{"compound": "Li4Zn4SbP3", "space_group": "P-43m", "method": "PET-MAD-S 1.6 (machine-learned potential)", "Hill-averaged shear modulus GH [GPa]": 47.26, "Young's modulus (Voigt–Reuss–Hill average) [GPa]": 112.0, "max. Γ phonon freq. (computed cell) [cm-1]": 387.8, "enthalpy of mixing ΔH_mix from the F-43m end members LiZnP and LiZnSb [meV/atom]": 36.33, "νH": 0.185, "polycrystalline longitudinal elastic wave velocity vl [km s⁻¹]": 5.435}
{"compound": "MgAgSb", "space_group": "F-43m", "system": "(110) surface, 11.4 Å film", "method": "DFT (r2SCAN)", "remark": "doubtful: it includes the strain energy of another functional's geometry", "surface energy σ [J/m^2]": 0.69}
{"compound": "In2AlN3 (indium aluminum nitride)", "space_group": "Cm, #8", "method": "PET-OMat-S (machine-learned potential)", "atomic volume [Å³ per atom]": 14.0}
{"compound": "Ta3CN2", "space_group": "Cm", "system": "(010) surface, 7.4 Å film", "method": "SevenNet-l3i5 (machine-learned potential)", "surface energy σ [J/m^2]": 2.60}
{"compound": "PtNiSi2 (platinum nickel silicide)", "space_group": "Pmc21, #26", "system": "(010) surface plane, t_film = 11.7 Å", "method": "DFT-PBEsol", "near-Fermi-level density of states (DOS, window half-width ≈ 0.2 eV) [states/eV per atom]": 0.499}
{"compound": "half-Heusler TiNiSi", "method": "HSEsol", "computed max. energy gap near EF [eV]": 1.048, "computed E_gap (HOMO-LUMO) [eV]": 1.048}
{"compound": "intermetallic CsBa", "space_group": "Pm-3m, #221", "method": "WC", "remark": "doubtful: it includes the strain energy of another functional's geometry", "mixing enthalpy (reference states: Ba and Cs, both in space group Im-3m) [meV/atom]": 248.6}
{"compound": "Li2HgI4 (lithium mercury iodide)", "space_group": "P-42m, #111", "method": "DFT-PBE", "direction-averaged optical dielectric constant": 4.142, "directionally averaged long-wavelength refractive index": 2.035}
{"compound": "intermetallic Ti2GaAl", "space_group": "Pmmm, #47", "system": "(110) surface plane, t_film = 9.3 Å", "method": "DFT-PBE", "mean nearest-neighbour (NN) spacing [Å]": 2.778, "extent of the slab's atomic coordinates along the surface normal [Å]": 7.174, "minimum interatomic distance [Å]": 2.759}
{"compound": "ZnAl2", "space_group": "P-3m1", "system": "Mg substituting for Zn, under -3% of biaxial strain in the (0001) plane ({111} on the underlying cubic axes), 1 in 9", "method": "DFT-PBE", "remark": "doubtful", "near-Fermi-level density of states (DOS, window half-width ≈ 0.4 eV) [states/eV per atom]": 0.329}
{"compound": "LiAg2Ge (lithium silver germanide)", "system": "(110) thin film, roughly 9 Å in thickness, outermost Ag sites occupied by In", "method": "LDA (VWN)", "near-Fermi-level density of states (DOS, window half-width ≈ 0.2 eV) [states/eV per atom]": 0.278}
{"compound": "AlB2-type HfB2", "system": "Mg substituting for Hf, 25% Mg doping", "method": "DFT (r2SCAN)", "lattice constant a [Å]": 3.121, "c lattice constant [Å]": 3.485, "doped-site bond distance d_avg, averaged over the 12 nearest neighbours [Å]": 2.504, "ΔV/V (per-atom volumes) [%]": -0.589}